Calculated properties

[r2SCAN+rVV10] (101)-oriented selenium(IV) oxide surface (P212121, no. 19): surface energy γ = 0.26 J m⁻²
[DFT-r2SCAN] Mo5Ir3 (Amm2), (100) surface: surface energy γ = 2.41 J m⁻²
[DFT-r2SCAN] (112)-oriented Li5AgSb2 surface (P-4m2, no. 115): surface energy γ = 0.54 J m⁻²
[r2SCAN+rVV10] (0001)-oriented GeSbTe3 surface (R-3, no. 148): surface energy γ = 0.15 J m⁻²
[r2SCAN+rVV10] InAl3As4 (I-42m), (105) surface (remark: may be polar): surface energy γ = 1.05 J m⁻²
[DFT-r2SCAN] (010)-oriented ordered Na2AlTa0.75Nb0.25O5 surface (P21/m, no. 11), a different cut (remark: may be polar): surface energy γ = 1.94 J m⁻²
[DFT-r2SCAN] LiAl2VN4 (Pmn21), (101) surface: surface energy γ = 1.84 J m⁻²
[DFT-r2SCAN] TiRuO4 (P21/c), (111) surface: surface energy γ = 0.90 J m⁻²
[r2SCAN+rVV10] (20-1)-oriented beta-bismuth monoiodide surface (C2/m, no. 12): surface energy γ = 0.13 J m⁻²
[DFT-r2SCAN] (02-21)-oriented K3Zn7InSn6Sb10 surface (R3c, no. 161): surface energy γ = 0.38 J m⁻²
[DFT-r2SCAN] (101)-oriented Cs4Zn2PbSn surface (Pmmn, no. 59): surface energy γ = 0.23 J m⁻²
[r2SCAN+rVV10] (203)-oriented ordered NaSn0.5Ge0.5I1.5Br1.5 surface (P21/m, no. 11): surface energy γ = 0.16 J m⁻²
[DFT-r2SCAN] (114)-oriented HfZrAl5Si surface (Pmma, no. 51): surface energy γ = 1.39 J m⁻²
[r2SCAN+rVV10] (010)-oriented BeCdAs4 surface (Pc, no. 7): surface energy γ = 0.86 J m⁻²
[DFT-r2SCAN] V5Ga2C3 (R-3m), (0001) surface: surface energy γ = 2.40 J m⁻²
[DFT-r2SCAN] YMnFe4 (F-43m), (211) surface: surface energy γ = 1.71 J m⁻²
[DFT-r2SCAN] (11-20)-oriented Y3Si5 surface (P-62m, no. 189): surface energy γ = 1.00 J m⁻²
[DFT-r2SCAN] (120)-oriented AlSiCN surface (Pmn21, no. 31): surface energy γ = 2.59 J m⁻²
[DFT-r2SCAN] (10-10)-oriented lithium strontium phosphate surface (P31c, no. 159): surface energy γ = 1.56 J m⁻²
[DFT-r2SCAN] Sc3Ga2Al6Ge (C2/m), (401) surface: surface energy γ = 1.00 J m⁻²
[r2SCAN+rVV10] Sr2Ag2Hg2Nb3O10 (Cmmm), (010) surface: surface energy γ = 0.39 J m⁻²
[DFT-r2SCAN] (0001)-oriented V2Au3N surface (P-3m1, no. 164): surface energy γ = 0.94 J m⁻²
[r2SCAN+rVV10] (101)-oriented CuBe2BS4 surface (I-4, no. 82): surface energy γ = 1.01 J m⁻²
[DFT-r2SCAN] KBa2V4Si2N11 (P4bm), (201) surface (remark: may be polar): surface energy γ = 1.42 J m⁻²